Cs2AgBiI2Br4 (I4/mmm, tetragonal) | DFT-PBEsol (remark: doubtful: the cell and its end members may not have kept one structure) | energy of mixing from Cs2AgBiBr6 and Cs2AgBiI6 in the Fm-3m structure 6.457 meV/atom